[r2SCAN with HSE06 band edges] BaMgAsF [P4/nmm], Al on Mg's site: (+/0) CTL above the VBM = 2.17 eV, (+/0) CTL below the CBM = 0.03 eV
[HSE06] SrIr2O6 (strontium iridium oxide) [P-31m], (0001) face, terminated by half a layer of Sr, with 3 O beneath, from the bulk band edges: E_vac − E_CBM = 2.47 eV
[r2SCAN+rVV10 with HSE06 band edges] C15H15NSe2 [P-1], H vacancy, site 2i at 0.05 0.47 0.38, in equilibrium with the phases into which the crystal would decompose: formation energy with the Fermi level at midgap = 1.47 eV
[HSE06] monoclinic HfO2 [P21/c], Sr on Hf's site next to Sr on Hf's site (remark: the host may rearrange around Sr_Hf–Sr_Hf(0); the host may rearrange around Sr_Hf–Sr_Hf(-2)): (0/2−) CTL above the VBM = 1.26 eV, (0/2−) CTL below the CBM = 4.43 eV
[r2SCAN] TaNbO5 (tantalum niobium oxide) [Cc], (20-1) face, terminated by half a layer of O, with Nb and 2 O beneath and, on the other side, O-terminated, with O, O, Ta, half a layer of O and Nb beneath: average surface formation energy = 1.03 J m-2, E − E_VBM of occupied surface states = 1.06 eV, mean surface stress (fxx + fyy)/2 (tension positive) = 0.2 N/m
[r2SCAN with HSE06 band edges] Mg2SnGeN4 [Pmn21], N vacancy, site 2a at 0 0.36 0.11, in equilibrium with the phases into which the crystal would decompose: formation energy at the VBM for charge state +3 = -0.63 eV, formation energy at the VBM for charge state +2 = -0.32 eV, formation energy at the VBM for charge state +1 = 0.00 eV, formation energy at the VBM for charge state 0 = 2.37 eV, formation energy at the VBM for charge state -1 = 5.25 eV
[r2SCAN with HSE06 band edges] Ba2MgC6O6N6 [R-3], Ba-site K (remark: further charges may be stable): unpaired-electron count n_unp at a net charge of 0 = 1, unpaired-electron count n_unp at a net charge of -1 = 0.00
[r2SCAN] YxZr1−xB2 (x = 0.25) [P6/mmm], random solid solution: formation energy per atom = -0.95 eV/atom